1. Ca4Re7O28 [C2/c]: r²SCAN (remark: the magnetic order is undecided) largest atomic moment 0.16 μB, magnetisation 0.02 T, size of the spin polarisation at Fermi level 63 %, lead of parallel spins over the best other order 0.0 meV per magnetic atom